{"compound": "calcite-type NaNO₃", "method": "r2SCAN", "gap slope with pressure [meV/GPa]": 20.7, "calculated gap slope with log volume [eV]": -0.64, "calculated least direct gap slope with log volume [eV]": -0.72, "hydrostatic bulk modulus [GPa]": 30.8, "observed": "bulk modulus 25.8 GPa (298 K)"}
{"compound": "SrCu₂P₂", "space_group": "P4/nmm, tetragonal", "method": "r2SCAN", "permittivity at 633 nm (ε1)": 1.7, "permittivity at 633 nm (ε2)": 4.2}
{"compound": "La5MgS8", "space_group": "I-4", "method": "r2SCAN", "mean Bader basin volume (La) [Å³]": 20.7, "mean Bader basin volume (Mg) [Å³]": 6.9, "mean Bader basin volume (S) [Å³]": 27.5}
{"compound": "Ba₂ZnGa₄Al₃", "space_group": "P4̄m2, tetragonal", "method": "r2SCAN", "interband ε2 (3 eV)": 18, "interband ε2 (5 eV)": 4.7}
{"compound": "CaAgBiCl6", "space_group": "P-31c", "method": "r2SCAN+rVV10", "formation energy [eV/atom]": -1.61}
{"compound": "TlBe₂PuF₈", "space_group": "R3̄, rhombohedral", "method": "r2SCAN shifted to the HSE06 gap", "onset of direct absorption at 1 per μm [eV]": 6.53, "calculated onset above band gap [eV]": 2.74, "onset of direct absorption at 10 per μm [eV]": 6.93, "direct absorption at 589 nm [per μm]": 0.00, "efficiency of an ideal solar cell 0.5 μm thick by direct absorption [%]": 0.0}
{"compound": "CoNi₂Ga₆", "space_group": "P3̄m1, trigonal", "method": "r2SCAN", "resistivity times mean free path along worst axis [×10⁻¹⁶ Ω m²]": 10.5}
{"compound": "Mg₁₅In₄Sn", "space_group": "P4/mmm, tetragonal", "method": "r2SCAN", "electrons per atom (filled shells, In 5s)": 1.7, "band centre from the Fermi level (filled shells, In 5s) [eV]": -5.60, "electrons per atom (filled shells, In 5p)": 3.6, "band centre from the Fermi level (filled shells, In 5p) [eV]": -2.48, "electrons per atom (filled shells, Sn 5s)": 1.8, "band centre from the Fermi level (filled shells, Sn 5s) [eV]": -7.48}
{"compound": "C₁₀H₁₀CuN₆O₆", "space_group": "P1̄, triclinic", "method": "r2SCAN+rVV10", "elastic constant (C24) [GPa]": -16.2, "elastic constant (C25) [GPa]": -6.6, "elastic constant (C26) [GPa]": -0.7, "elastic constant (C34) [GPa]": -40.0, "elastic constant (C35) [GPa]": -9.1, "elastic constant (C36) [GPa]": 7.5}
{"compound": "C₁₃H₁₁NOS", "space_group": "P2₁, monoclinic", "method": "r2SCAN+rVV10", "quadrupole coupling size (N) [MHz]": 2.92, "highest NQR line (N) [MHz]": 2.44, "field gradient Vzz (S) [×10²¹ V/m²]": 15.8, "field gradient's asymmetry (S)": 0.41, "quadrupole coupling size (S) [MHz]": 26.5, "highest NQR line (S) [MHz]": 13.6}
{"compound": "BaRhIrGe2", "space_group": "I-4m2", "method": "r2SCAN", "resistivity times mean free path along worst axis [×10⁻¹⁶ Ω m²]": 40.1}
{"compound": "monoclinic BaSi₂O₅", "method": "r2SCAN + spin-orbit coupling", "r2SCAN gap with the coupling [eV]": 5.47}
{"compound": "MgMo₂O₅", "space_group": "Cmcm, orthorhombic", "method": "r2SCAN+U", "electrons per atom (filled shells, Mo 4d)": 3.7, "band centre from the valence band top (filled shells, Mo 4d) [eV]": -3.88, "electrons per atom (filled shells, O 2p)": 5.0, "band centre from the valence band top (filled shells, O 2p) [eV]": -4.12}
{"compound": "LiP", "space_group": "P2₁2₁2₁, orthorhombic", "method": "r2SCAN shifted to the HSE06 gap", "refractive index at 589 nm (along a)": 3.72, "refractive index at 589 nm (along b)": 3.52, "refractive index at 589 nm (along c)": 3.42}
{"compound": "SrMg₁₁Pd", "space_group": "C2/m, monoclinic", "method": "r2SCAN", "shear modulus [GPa]": 18.8, "Young's modulus [GPa]": 48.9, "Poisson ratio": 0.30, "density [g/cm³]": 2.52, "hydrostatic bulk modulus [GPa]": 40.6, "universal anisotropy index": 1.0}
{"compound": "GeOSe", "space_group": "P4̄, tetragonal", "method": "r2SCAN", "electron density of states mass [m_e]": 0.38, "effective density of conduction states at 300 K [per cm³]": 5.8e+18, "distance to the next conduction band [eV]": 0.48, "hole mass [m_e]": 1.2, "hole density of states mass [m_e]": 4.3, "effective density of valence states at 300 K [per cm³]": 2.2e+20}
{"compound": "Li₂CuSn", "space_group": "F4̄3m, cubic", "method": "r2SCAN", "interband ε2 (0.5 eV)": 40, "interband ε2 (0.75 eV)": 8.7, "interband ε2 (1 eV)": 3.2, "interband ε2 (1.25 eV)": 1.7, "interband ε2 (1.5 eV)": 1.0, "interband ε2 (2 eV)": 0.54}
{"compound": "Ca₂Ti₃O₈", "space_group": "P6₃mc, hexagonal", "method": "r2SCAN", "nearest neighbours (Ti–O) [Å]": 1.92, "nearest neighbours (Ca–O) [Å]": 2.15}
{"compound": "La₆MgGe₂Se₁₄", "space_group": "P3, trigonal", "method": "r2SCAN+rVV10", "electrons per atom (filled shells, La 5d)": 1.8, "electrons per atom (filled shells, La 4f)": 0.2, "band centre from the valence band top (filled shells, La 4f) [eV]": -1.41, "electrons per atom (filled shells, Ge 4s)": 1.3, "band centre from the valence band top (filled shells, Ge 4s) [eV]": -9.59, "electrons per atom (filled shells, Ge 4p)": 2.3}
{"compound": "Sr₂WN₃", "space_group": "P1̄, triclinic", "method": "r2SCAN + spin-orbit coupling", "valence spin splitting [meV]": 0.00, "valence spin splitting coefficient α [eV Å]": 0.00, "conduction spin splitting [meV]": 0.00, "conduction spin splitting coefficient α [eV Å]": 0.00}
{"compound": "C₆H₈CdClO₃P", "space_group": "C2/c, monoclinic", "method": "r2SCAN+rVV10", "electrons per atom (filled shells, Cd 4d)": 10, "band centre from the valence band top (filled shells, Cd 4d) [eV]": -6.71, "electrons per atom (filled shells, H 1s)": 0.7, "band centre from the valence band top (filled shells, H 1s) [eV]": -5.32, "electrons per atom (filled shells, C 2p)": 2.9, "band centre from the valence band top (filled shells, C 2p) [eV]": -3.93}
{"compound": "La2Rh4InSb3", "space_group": "P-4m2", "method": "r2SCAN", "net spin moment (with spin-orbit coupling) [μB per formula unit]": 0.67}
{"compound": "La₈Al₂Ge", "space_group": "C2/m, monoclinic", "method": "r2SCAN", "formation energy [eV/atom]": -0.34}
{"compound": "Y₄CrOS₆", "space_group": "Pmn2₁, orthorhombic", "method": "r2SCAN shifted to the HSE06 gap", "refractive index at 589 nm (along a)": 2.59, "refractive index at 589 nm (along b)": 2.61, "refractive index at 589 nm (along c)": 2.69}